Relaxed structures from a DFT study of Hf(N(CH3)2)(NH3)Cp adsorbed on Hf/N-terminated HfN(100)

They can include metastable forms and reference structures, such as a clean host or a free molecule. Learned potentials proposed many of the starting structures, and made any amorphous part.

A slab (C7H14Hf61N62), relaxed in rev-vdW-DF2 with the first 60 atoms held:
144
Lattice="13.205 0 0 -6.2141 11.6514 0 0 0 25" pbc="T T F"
N 0.01 0 6
Hf 8.166 0.388 6
N 3.117 0.777 6
Hf 11.273 1.165 6
N 6.224 1.554 6
Hf 1.175 1.942 6
N 9.331 2.33 6
Hf 4.282 2.719 6
N -0.767 3.107 6
Hf 7.389 3.495 6
N 2.34 3.884 6
Hf 10.496 4.272 6
N 5.447 4.661 6
Hf 0.398 5.049 6
N 8.554 5.437 6
Hf 3.505 5.826 6
N -1.544 6.214 6
Hf 6.613 6.603 6
N 1.563 6.991 6
Hf -3.485 7.379 6
N 4.671 7.768 6
Hf -0.378 8.156 6
N 7.778 8.544 6
Hf 2.729 8.933 6
N -2.32 9.321 6
Hf 5.836 9.71 6
N 0.787 10.098 6
Hf -4.262 10.486 6
N 3.894 10.875 6
Hf -1.155 11.263 6
Hf 0.01 0 8.265
N 8.166 0.388 8.265
Hf 3.117 0.777 8.265
N 11.273 1.165 8.265
Hf 6.224 1.554 8.265
N 1.175 1.942 8.265
Hf 9.331 2.33 8.265
N 4.282 2.719 8.265
Hf -0.767 3.107 8.265
N 7.389 3.495 8.265
Hf 2.34 3.884 8.265
N 10.496 4.272 8.265
Hf 5.447 4.661 8.265
N 0.398 5.049 8.265
Hf 8.554 5.437 8.265
N 3.505 5.826 8.265
Hf -1.544 6.214 8.265
N 6.613 6.603 8.265
Hf 1.563 6.991 8.265
N -3.485 7.379 8.265
Hf 4.671 7.768 8.265
N -0.378 8.156 8.265
Hf 7.778 8.544 8.265
N 2.729 8.933 8.265
Hf -2.32 9.321 8.265
N 5.836 9.71 8.265
Hf 0.787 10.098 8.265
N -4.262 10.486 8.265
Hf 3.894 10.875 8.265
N -1.155 11.263 8.265
Hf 8.154 0.374 10.523
Hf 11.273 1.163 10.532
Hf 1.175 1.937 10.524
Hf 4.281 2.718 10.526
Hf 7.387 3.494 10.522
Hf 10.504 4.289 10.532
Hf 0.391 5.065 10.513
Hf 3.499 5.829 10.536
Hf 6.606 6.599 10.526
Hf -3.471 7.385 10.529
Hf 2.712 8.929 10.523
Hf 5.837 9.708 10.528
Hf -4.256 10.481 10.528
Hf -1.153 11.237 10.538
N 3.122 0.771 10.574
N 6.219 1.546 10.56
N 9.331 2.329 10.571
N -0.765 3.114 10.562
N 2.332 3.886 10.566
N 5.445 4.658 10.559
N 8.555 5.44 10.567
N -1.54 6.225 10.61
N 1.558 6.995 10.612
N 4.663 7.77 10.568
Hf -0.385 8.159 10.618
N 7.78 8.538 10.569
N -2.319 9.312 10.585
N 0.788 10.091 10.567
N 3.887 10.869 10.562
N -6.205 11.649 10.559
Hf 3.105 0.791 12.73
Hf 6.215 1.565 12.705
Hf 9.333 2.332 12.712
Hf -0.764 3.077 12.705
Hf 2.348 3.859 12.708
Hf 5.44 4.655 12.714
Hf 8.535 5.436 12.713
Hf 4.683 7.764 12.712
Hf 7.754 8.539 12.723
Hf 3.912 10.88 12.708
Hf -6.206 11.647 12.716
N 8.174 0.404 12.817
N 7.388 3.492 12.849
N 0.413 5.026 12.75
Hf 1.594 6.963 12.832
N -3.534 7.358 12.792
N -0.377 8.165 12.835
N 2.746 8.929 12.785
Hf -2.395 9.354 12.815
N -1.162 11.3 12.811
N 11.265 1.166 12.862
N 1.167 1.939 12.86
N 4.282 2.715 12.861
N 10.487 4.266 12.851
N 3.506 5.815 12.872
Hf -1.562 6.197 12.87
N 6.609 6.596 12.862
N 5.826 9.706 12.866
Hf 0.808 10.125 12.857
N -4.287 10.491 12.87
H -0.928 5.038 14.874
Hf -0.537 8.33 15.049
H 1.568 5.813 15.114
N 0.966 10.095 15.135
H 5.768 0.025 15.333
C -0.705 6.058 15.253
H 2.663 8.835 15.332
H 3.032 10.59 15.398
H 7.479 0.517 15.502
C 0.743 6.447 15.478
C 2.289 9.803 15.688
C 0.533 11.364 15.73
H -2.184 10.549 15.993
C -1.438 6.578 16.422
N -1.818 9.747 16.519
H -2.496 6.41 16.609
C 0.794 7.057 16.801
H -2.635 9.183 16.767
H 2.27 9.796 16.797
H 0.465 11.308 16.838
C -0.493 7.114 17.342
H 1.696 7.428 17.285
H -1.394 10.102 17.387
H -0.739 7.579 18.298

A slab (C7H14Hf61N62), relaxed in rev-vdW-DF2 with the first 60 atoms held:
144
Lattice="13.205 0 0 -6.2141 11.6514 0 0 0 25" pbc="T T F"
N 0.01 0 6
Hf 8.166 0.388 6
N 3.117 0.777 6
Hf 11.273 1.165 6
N 6.224 1.554 6
Hf 1.175 1.942 6
N 9.331 2.33 6
Hf 4.282 2.719 6
N -0.767 3.107 6
Hf 7.389 3.495 6
N 2.34 3.884 6
Hf 10.496 4.272 6
N 5.447 4.661 6
Hf 0.398 5.049 6
N 8.554 5.437 6
Hf 3.505 5.826 6
N -1.544 6.214 6
Hf 6.613 6.603 6
N 1.563 6.991 6
Hf -3.485 7.379 6
N 4.671 7.768 6
Hf -0.378 8.156 6
N 7.778 8.544 6
Hf 2.729 8.933 6
N -2.32 9.321 6
Hf 5.836 9.71 6
N 0.787 10.098 6
Hf -4.262 10.486 6
N 3.894 10.875 6
Hf -1.155 11.263 6
Hf 0.01 0 8.265
N 8.166 0.388 8.265
Hf 3.117 0.777 8.265
N 11.273 1.165 8.265
Hf 6.224 1.554 8.265
N 1.175 1.942 8.265
Hf 9.331 2.33 8.265
N 4.282 2.719 8.265
Hf -0.767 3.107 8.265
N 7.389 3.495 8.265
Hf 2.34 3.884 8.265
N 10.496 4.272 8.265
Hf 5.447 4.661 8.265
N 0.398 5.049 8.265
Hf 8.554 5.437 8.265
N 3.505 5.826 8.265
Hf -1.544 6.214 8.265
N 6.613 6.603 8.265
Hf 1.563 6.991 8.265
N -3.485 7.379 8.265
Hf 4.671 7.768 8.265
N -0.378 8.156 8.265
Hf 7.778 8.544 8.265
N 2.729 8.933 8.265
Hf -2.32 9.321 8.265
N 5.836 9.71 8.265
Hf 0.787 10.098 8.265
N -4.262 10.486 8.265
Hf 3.894 10.875 8.265
N -1.155 11.263 8.265
Hf 8.177 0.403 10.532
Hf 11.271 1.181 10.529
Hf 1.167 1.944 10.528
Hf 4.278 2.717 10.524
Hf 7.407 3.497 10.512
Hf 0.374 5.038 10.537
Hf 3.505 5.824 10.526
Hf 6.62 6.599 10.535
Hf -3.481 7.363 10.524
Hf -0.385 8.139 10.522
Hf 2.729 8.931 10.522
Hf 5.836 9.703 10.527
Hf -4.264 10.487 10.528
Hf -1.156 11.262 10.532
N 0.004 -0.001 10.569
N 3.115 0.775 10.559
N 6.229 1.559 10.562
N 9.339 2.339 10.613
N -0.775 3.105 10.586
N 2.333 3.885 10.574
Hf 10.502 4.269 10.616
N 5.454 4.655 10.566
N 8.561 5.434 10.612
N -1.55 6.212 10.567
N 1.559 6.983 10.559
N 4.67 7.764 10.559
N 7.784 8.539 10.569
N -2.322 9.312 10.561
N 0.786 10.098 10.571
N 3.896 10.877 10.567
Hf 3.114 0.773 12.716
Hf 6.196 1.542 12.706
N 7.362 3.498 12.746
Hf 2.358 3.879 12.729
Hf 5.421 4.656 12.707
Hf 1.579 6.989 12.704
Hf 4.669 7.759 12.714
Hf 7.768 8.554 12.712
Hf -2.324 9.34 12.708
Hf 0.788 10.101 12.712
Hf 3.902 10.857 12.713
Hf -6.197 11.629 12.723
N 11.277 1.113 12.792
Hf -0.703 3.057 12.818
N 10.504 4.278 12.833
N 0.435 5.061 12.808
Hf 8.516 5.452 12.838
N -3.497 7.393 12.787
N -0.368 8.17 12.816
N 2.727 8.931 12.85
N 8.165 0.38 12.853
N 1.191 1.923 12.87
Hf 9.325 2.308 12.873
N 4.283 2.71 12.86
N 3.502 5.824 12.861
Hf -1.526 6.244 12.855
N 6.602 6.599 12.869
N 5.832 9.704 12.862
N -4.26 10.476 12.866
N -1.151 11.256 12.863
H 7.977 2.363 14.877
Hf 10.721 4.221 15.051
H 7.506 4.931 15.077
N -1.612 6.37 15.132
C 8.78 3.034 15.25
H 0.435 5.821 15.327
H -3.501 7.318 15.329
C 8.458 4.508 15.443
H -2.099 8.438 15.39
H 0.106 7.573 15.485
C -0.282 6.558 15.721
C -2.468 7.421 15.684
H 0.23 3.768 16.028
C 9.561 2.645 16.438
N -0.656 3.738 16.546
H 9.895 1.631 16.649
H -0.791 2.757 16.806
C 8.959 4.855 16.769
H -0.299 6.481 16.829
H -2.465 7.404 16.792
H 8.867 5.834 17.234
C 9.589 3.746 17.34
H -0.54 4.287 17.409
H 10.101 3.759 18.303
